| formula | symmetry | method | result |
|---|---|---|---|
| InGa2F9 | P321 | r2SCAN + SOC | valence spin splitting 6 meV; valence spin splitting coefficient α 0.08 eV Å; conduction spin splitting 0.00 meV |
| Tl2CdZnF6 | P4/mmm | r2SCAN + SOC | valence spin splitting 0.00 meV; valence spin splitting coefficient α 0.00 eV Å; conduction spin splitting 0.00 meV; conduction spin splitting coefficient α 0.00 eV Å |
| C36H36N2O3Zn | C2 | r2SCAN + SOC | valence spin splitting 0.00 meV; conduction spin splitting 0.00 meV |
| C11H12O5N2 | P1 | r2SCAN + SOC | valence spin splitting 0.00 meV; conduction spin splitting 0.00 meV |
| NaCaScF6 | P4_2nm | r2SCAN + SOC | valence spin splitting 0.00 meV; conduction spin splitting 0.00 meV |
| Li2MoO4 | R-3 | r2SCAN + SOC | valence spin splitting 0.00 meV; valence spin splitting coefficient α 0.00 eV Å; conduction spin splitting 0.00 meV; conduction spin splitting coefficient α 0.00 eV Å |
| CsSr2AtO6 | R3 | r2SCAN + SOC | valence spin splitting 0.00 meV; conduction spin splitting 0.00 meV |
| NaLaPo2 | R-3m | r2SCAN + SOC | valence spin splitting 0.00 meV; valence spin splitting coefficient α 0.00 eV Å; conduction spin splitting 0.00 meV; conduction spin splitting coefficient α 0.00 eV Å |
| Tl2PdBr3F | Amm2 | r2SCAN + SOC | valence spin splitting 0.00 meV; conduction spin splitting 0.00 meV; conduction spin splitting coefficient α 0.05 eV Å |
| NaYSi2O6 | P21/c | r2SCAN + SOC | valence spin splitting 0.00 meV; valence spin splitting coefficient α 0.00 eV Å; conduction spin splitting 0.00 meV; conduction spin splitting coefficient α 0.00 eV Å |
| RbMoO2F3 | Imma | r2SCAN + SOC | valence spin splitting 0.00 meV; valence spin splitting coefficient α 0.00 eV Å; conduction spin splitting 0.00 meV; conduction spin splitting coefficient α 0.00 eV Å |
| K3Ag3As2 | R-3m | r2SCAN + SOC | valence spin splitting 0.00 meV; valence spin splitting coefficient α 0.00 eV Å; conduction spin splitting 0.00 meV; conduction spin splitting coefficient α 0.00 eV Å |
| Rb3TlCl6 | P21/c | r2SCAN + SOC | valence spin splitting 0.00 meV; valence spin splitting coefficient α 0.00 eV Å; conduction spin splitting 0.00 meV; conduction spin splitting coefficient α 0.00 eV Å |
| TeSe | P212121 | r2SCAN + SOC | valence spin splitting 11 meV; valence spin splitting coefficient α 0.16 eV Å; conduction spin splitting 10 meV |
| Ag10Ge3S11 | P-1 | r2SCAN + SOC | valence spin splitting 0.00 meV; valence spin splitting coefficient α 0.00 eV Å; conduction spin splitting 0.00 meV; conduction spin splitting coefficient α 0.00 eV Å |
| rhombohedral K2LiAlF6 | - | r2SCAN + SOC | valence spin splitting 0.00 meV; valence spin splitting coefficient α 0.00 eV Å; conduction spin splitting 0.00 meV; conduction spin splitting coefficient α 0.00 eV Å |